Simulation summary

bare NiSi(010), in the setting Pnma, whose b is the shortest axis, surface Ni atom (bonded to 5 Si, and to C of the adsorbate; 0.2 Å above the adsorbate-free surface's top heavy atom) beside reacted Mo(CO)6 (split into C5MoO5 (on Ni and Si) and CO (on Ni)), coverage 0.89 per nm²; PBEsol ΔSCF on r²SCAN+rVV10 geometries (remark: its lab check passed, but had no case like this; the thin slab distorts; the surface is metastable, as it has a lower form; other products may be lower); Ni 2p3/2 binding energy shift relative to the substrate peak -0.20 eV